Calculated properties

compound & functional & remark & result \\
\hline
hexagonal SrTa₄O₁₁(101̄2) on an orthorhombic CaCl₂(010) substrate & r²SCAN+rVV10 & - & ideal work of separation (W_sep) 1.03 J m-2; minimum atom–atom distance between film and substrate 2.26 Å; interfacial dipole -1.30 eV \\
Fm-3m ZrN(100) on F-43m TmNiSb(100) & r²SCAN+rVV10 & this method failed a lab check: work of separation & ideal work of separation (W_sep) 2.18 J m-2 \\
Fm-3m TaC(100) on R-3m LaCuO2(01-12) & r²SCAN+rVV10 & this method failed a lab check: work of separation & ideal work of separation (W_sep) 1.30 J m-2 \\
cubic Si(111) on a cubic Ge(111) substrate & r²SCAN+rVV10 & - & ideal work of adhesion 3.20 J m-2; d_min across the interface 2.40 Å; interfacial dipole -0.35 eV \\
MoB(110) covered by W(110) & r²SCAN+rVV10 & - & separation work 4.64 J m-2; work of adhesion (limited to the metal's work of cohesion) 4.64 J m-2; wetting angle θ 79 °; vertical distance across the interface 1.78 Å \\
R-3m Bi2Te2Se(0001) on P63/mmc BN(0001) & r²SCAN+rVV10 & - & ideal work of separation (W_sep) 0.27 J m-2; minimum atom–atom distance between film and substrate 3.80 Å; interfacial dipole 0.18 eV \\
trigonal CaSb₂O₆(101̄1) on an InSe(0001) [P6₃/mmc] substrate & r²SCAN+rVV10 & - & ideal work of separation (W_sep) 0.30 J m-2; minimum atom–atom distance between film and substrate 2.83 Å; interfacial dipole 0.40 eV \\
ScB₂(101̄1) covered by Au(001) & r²SCAN+rVV10 & - & separation work 2.96 J m-2; work of adhesion (limited to the metal's work of cohesion) 2.79 J m-2; wetting angle θ 0 °; vertical distance across the interface 2.00 Å \\
WC-type MoP(101̄1) on a monoclinic As₂S₃(010) substrate & r²SCAN+rVV10 & this method failed a lab check: work of separation & ideal work of separation (W_sep) 1.57 J m-2 \\
orthorhombic RuGa₂(001) on a cubic GeTe(111) substrate & r²SCAN+rVV10 & - & ideal work of separation (W_sep) 1.40 J m-2; minimum atom–atom distance between film and substrate 2.33 Å; interfacial dipole 0.11 eV \\
rhombohedral Sb(0001) on a cubic Pd₃Sn(111) substrate & r²SCAN+rVV10 & - & ideal work of separation (W_sep) 1.30 J m-2; minimum atom–atom distance between film and substrate 2.56 Å; work function difference (Sb minus Pd₃Sn) -0.60 eV \\
cubic Rb₂SnCl₆(111) on a rhombohedral Bi₂Se₃(0001) substrate & r²SCAN+rVV10 & - & ideal work of separation (W_sep) 0.22 J m-2; minimum atom–atom distance between film and substrate 3.46 Å; interfacial dipole -0.19 eV \\
orthorhombic HfSi(001) on a rhombohedral Al₆Ge₅(112̄0) substrate & r²SCAN+rVV10 & this method failed a lab check: work of separation & ideal work of separation (W_sep) 2.66 J m-2 \\
MoO₂(010) covered by Al(111) & r²SCAN+rVV10 & this method failed its lab check & separation work 2.18 J m-2; work of adhesion (limited to the metal's work of cohesion) 2.06 J m-2; wetting angle θ 0 ° \\
A15 Nb₃Te(110) on an α-Pt₂Si(101) substrate & r²SCAN+rVV10 & - & ideal work of separation (W_sep) 4.51 J m-2; minimum atom–atom distance between film and substrate 2.59 Å; work function difference (Nb₃Te minus Pt₂Si) -1.37 eV \\
NiSi(011) covered by Cu(001) & r²SCAN+rVV10 & - & separation work 3.06 J m-2; work of adhesion (limited to the metal's work of cohesion) 3.06 J m-2; wetting angle θ 59 °; vertical distance across the interface 1.62 Å \\
Ca-terminated CaZrO₃(010) covered by Sn(100) & r²SCAN+rVV10 & this method failed a lab check: a work of adhesion's change between two substrates & separation work 0.67 J m-2; work of adhesion (limited to the metal's work of cohesion) 0.67 J m-2; wetting angle θ 83 ° \\
AlB2-type ThNi₂(101̄0) on an orthorhombic SiS₂(010) substrate & r²SCAN+rVV10 & this method failed a lab check: work of separation & ideal work of separation (W_sep) 2.49 J m-2 \\
Ru(0001) on CaZrO3(001) (orthorhombic perovskite structure) & r²SCAN+rVV10 & this method failed a lab check: a work of adhesion's change between two substrates & separation work 1.63 J m-2; work of adhesion (limited to the metal's work of cohesion) 1.63 J m-2; wetting angle θ 120 ° \\
cubic LaAlO₃(110) on a cubic Xe(110) substrate & r²SCAN+rVV10 & - & ideal work of separation (W_sep) 0.16 J m-2; minimum atom–atom distance between film and substrate 3.45 Å; interfacial dipole 0.40 eV \\
tetragonal CuGaTe₂(110) on a cubic CaSe(100) substrate & r²SCAN+rVV10 & - & ideal work of separation (W_sep) 0.40 J m-2; minimum atom–atom distance between film and substrate 2.54 Å; interfacial dipole 1.39 eV \\
rutile-type GeO₂(110) covered by Tl(0001) & r²SCAN+rVV10 & this method failed a lab check: a work of adhesion's change between two substrates & separation work 0.90 J m-2; work of adhesion (limited to the metal's work of cohesion) 0.90 J m-2; wetting angle θ 23 ° \\
monoclinic VS₄(111̄) on a γ-AgI(111)B substrate & r²SCAN+rVV10 & - & ideal work of separation (W_sep) 0.21 J m-2; minimum atom–atom distance between film and substrate 2.51 Å; interfacial dipole -1.14 eV \\
orthorhombic MgSiN₂(100) on a rhombohedral Y₆WO₁₂(011̄2) substrate & r²SCAN+rVV10 & - & ideal work of separation (W_sep) 2.19 J m-2; minimum atom–atom distance between film and substrate 1.68 Å; interfacial dipole 0.77 eV \\